Within HSE06 on r2SCAN geometries, an O atom (of a hydroxyl; neighbours In at 2.10 Å (which has 6 O), In at 2.13 Å (5 O); H at 0.977 Å; 0.98 Å from the defect) at an O vacancy holding two H (charge +2; as one H on metal and a hydroxyl; the missing O was bonded to 3 Zn; nearest metals Zn at 1.8 Å, Zn at 2.2 Å, Zn at 2.5 Å, Zn at 3.2 Å and In at 3.7 Å) in a-InGaZnO4 obtained at a quenching rate of 270 K ps⁻¹ (remark: such values missed their lab check; a learned potential made the glass; the sign means little, as η is near 1) is found to have a nuclear quadrupole coupling constant C_Q of ¹⁷O of 6.23 MHz and an electric field gradient asymmetry parameter of 0.88.